Compound	Case	Theory	Remark	Result
vitreous LaAlO3	reaction Al-O + CH3OH → Al-OCH3 + H-O of one molecule with one Al-O bond, lowest located in a site search for this bond type	rev-vdW-DF2 on r2SCAN+rVV10 geometries	barely checked against measurements; a learned potential made the glass; probably about 0.2 eV too low, to judge by coupled cluster on molecules; the search is unsure in glasses with a metal; the molecule may have easier ways to react; the attacked bond doesn't fully break	transition-state energy (relative to the free gas and the empty glass) 0.71 eV
α-cristobalite SiO2(101) at a single-silanol coverage of 4.9 groups/nm²	etch step (*O)ZrF3 + H2O(g) → *OH + ZrF3(OH)(g) (H2O breaking the last Zr-O back bond; once the site has reacted with 2 HF; Zr in place of the reacting Si atom; the site also has a dative bond to *OH), A_cell = 1.63 nm²	r2SCAN+rVV10	this method missed its lab check on barriers; in some methods the barrier is that of a needless saddle; the saddle may be that of another motion	transition-state energy (relative to the separated reactants) 0.56 eV; reverse barrier (from the adsorbed state) 1.53 eV; overall barrier (largest rise from any state to a later one, desorption included) 2.40 eV
vitreous InGaZnO4	reaction Zn-O + H2S → Zn-SH + H-O of one molecule with one Zn-O bond, typical Zn–O bond of 1.92 Å, with 4 O around the attacked Zn and 1 Ga, 1 Zn and 1 In on the leaving O, at angles of 110° and 113° to the bond	rev-vdW-DF2 on r2SCAN+rVV10 geometries	barely checked against measurements; a learned potential made the glass; other bonds change too; probably about 0.2 eV too low, to judge by coupled cluster on molecules; the search is unsure in glasses with a metal	transition-state energy (relative to the free gas and the empty glass) 4.26 eV; activation barrier (from the molecule's lowest state beside the bond) 0.35 eV
vitreous ZrSiO4	reaction Zr-O + NH3 → Zr-NH2 + H-O of one molecule with one Zr-O bond, for cleavage of one 1.98 Å bond selected for a low transition-state energy, where the attacked Zr has 6 O neighbors and the departing O has 2 Zr neighbors, with an Zr–O–Zr angle of 103°	PBE0-D3(BJ) on r2SCAN+rVV10 geometries	barely checked against measurements; a learned potential made the glass; other bonds change too; probably about 0.2 eV too low, to judge by coupled cluster on molecules; the search is unsure in glasses with a metal; the attacked bond doesn't fully break	transition-state energy (relative to the free gas and the empty glass) 0.05 eV; activation barrier (from the molecule's lowest state beside the bond) 1.28 eV